When the (11-20) face of rhombohedral PtCoOSe [No. 160] (7.7 Å thin film) is calculated with DFT (PBEsol), the electronic density of states near the Fermi level (within about 0.2 eV) is 0.725 states/eV per atom. When rhombohedral Hg2PI [No. 160] is calculated with DFT (PBE), the unit-cell parameter a is 4.442 Å and the cell parameter along the c axis is 24.05 Å. When WGeSi [I4mm] is calculated with DFT (PBE), the unit-cell parameter a is 3.287 Å, the cell parameter along the c axis is 8.081 Å, the calculated density is 10.82 g/cm³, the mean NN distance is 2.648 Å and the smallest interatomic separation is 2.645 Å. We ran optB88-vdW on AgTaS3 [Cmcm] and found that its electronic density of states near the Fermi level (within about 0.4 eV) is 0.057 states/eV per atom. We ran DFT (PBEsol) on orthorhombic InGa2N3 [No. 36] and found that its reciprocal of the direction-averaged inverse hole effective mass is 0.307 m_e and its maximum zone-centre vibrational frequency of the computational cell is 652.0 cm⁻¹. When the (100) face of tetragonal MgHg2 [No. 139] (7.8 Å thin film) is calculated with DFT (PBE) (remark: doubtful), the electronic density of states near the Fermi level (within about 0.2 eV) is 0.322 states/eV per atom. We ran SevenNet-l3i5 (machine-learned potential) on orthorhombic W3SiGe5 [No. 42] and found that its K0 is 176 GPa. When LaNi2SiGe [Fmm2] is calculated with DFT (PBE), the enthalpy of mixing ΔH_mix from the I4/mmm end members LaNi2Ge2 and LaNi2Si2 is 0.946 meV atom⁻¹. When trigonal ordered PtS0.25Se0.75Te [No. 156] is calculated with DFT-LDA, the electronic density of states near the Fermi level (within about 0.4 eV) is 0.345 states/eV per atom. We ran HSE06 hybrid DFT on the (100) face of tetragonal ordered SrZr0.5Ti0.5O3 [No. 87] (11.4 Å thin film) and found that its computed min. direct gap is 4.531 eV. When a freestanding sheet of trigonal Pt3Se4Te2 [No. 156] (1L) is calculated with DFT (PBE) (remark: doubtful), the electron work function is 5.09 eV. When the (001) face of beta-MoB [No. 63] (10.7 Å thin film) is calculated with DFT-LDA, the specific surface energy is 4.10 J m-2.